Simulation summary

ZrTi2N4 (Cmcm), Sb substituting for Ti, 25% Sb; r²SCAN+D3(BJ); density of states within about 0.4 eV of the Fermi energy 0.126 states/eV per atom
TiTa3Mn8 (P3m1, #156), neutral Mn-site vacancy (V_Mn) (site 4 of 4), supercell of 36 atoms; DFT (PBEsol); average outward displacement of the defect's nearest neighbors -0.041 Å; displacement d_max of the most displaced host atom 0.097 Å
CdZnS2 (F-43m, #216), neutral S interstitial (S_i), supercell of 32 atoms; HSE06 hybrid DFT; calculated largest E_g near the Fermi energy 1.987 eV; calculated occupied-unoccupied gap 1.987 eV
IrPd2AgO6 (R3); HSE06 hybrid DFT (remark: doubtful); calculated energy gap 0.2 eV
TiMn2Ga5(100) surface (I4/mmm, #139), film 3.8 angstroms in thickness; r2SCAN meta-GGA (remark: doubtful); specific surface energy 1.3 J m⁻²
ZrIrAs (Imm2, #44), neutral As interstitial (As_i), 24-atom simulation cell, with respect to the elemental phases; DFT (PBEsol); defect formation enthalpy ΔH_f 2.8 eV
FeAl6Si2(10-10) surface (P-62m, #189), film 11.5 angstroms in thickness; HSE06 hybrid DFT (remark: doubtful: it includes the strain energy of another functional's geometry); specific surface energy 0.8 J m⁻²
MgSc2Sn2 (P4/mbm, #127); PET-MAD-S 1.6 (machine-learned potential); compression modulus 67 GPa